DFT results

orthorhombic Lu₂S₂Te in Immm was studied in DFT (PBEsol), where its bulk modulus equals 51 GPa.

Within r2SCAN meta-GGA, ScPt5Sb in P4/mmm is found to have a bulk modulus of 193 GPa.